DFT (PBEsol) run on triclinic Ca6AlGa3As8 in P1 finished: electron effective mass m* = 0.36 m0
r2SCAN meta-GGA run on orthorhombic In2Ga2AlSb5 in Imm2 finished: electron effective mass m* = 0.03 m0
r2SCAN+D3(BJ) run on rhombohedral LiIrO2 in R-3m finished: electron effective mass m* = 1.05 m0
DFT (PBEsol) run on orthorhombic ZnBe4S2Se3 in Imm2 finished: electron effective mass m* = 0.45 m0
DFT (PBEsol) run on Mg5O2Te3 in I-4m2 finished: electron effective mass m* = 0.19 m0
DFT-LDA run on hexagonal MgPbSSe in P-6m2 (remark: doubtful) finished: electron effective mass m* = 0.72 m0
mBEEF run on rhombohedral KCoS2 in R3m finished: electron effective mass m* = 0.62 m0
r2SCAN+D3(BJ) run on orthorhombic Cs2NaAlBr3F3 in Fmm2 finished: electron effective mass m* = 0.47 m0
r2SCAN meta-GGA run on monoclinic Li2GaAlSe2S2 in C2 finished: electron effective mass m* = 0.27 m0
rVV10 run on trigonal ordered HfS0.25Se1.75 in P3m1 finished: electron effective mass m* = 0.48 m0
PBEsol+D3(BJ) run on orthorhombic PbHgSTe in Pmm2 finished: electron effective mass m* = 0.41 m0
HISS run on rhombohedral Pb2CdSnTe4 in R3m finished: electron effective mass m* = 0.15 m0
DFT (PBEsol) run on orthorhombic Sc2HfO5 in Cmcm (remark: doubtful) finished: electron effective mass m* = 1.93 m0
r2SCAN meta-GGA run on monoclinic Rb2KInI2Br2 in P2/m finished: electron effective mass m* = 0.53 m0
DFT-LDA run on tetragonal Cs2RbKS2 in P-4m2 finished: electron effective mass m* = 0.33 m0
DFT (PBEsol) run on InAl4P4Sb in R3m (remark: doubtful: the gap is so narrow that the bands may be inverted) finished: electron effective mass m* = 0.34 m0